Computed values

Task: estimate the r2SCAN result for the N-S pair (interstitial N and S on Ru's site) in Ru in P63/mmc (96-site supercell).
Answer: N–S interatomic distance (most energetically favourable geometry identified) 2.53 angstrom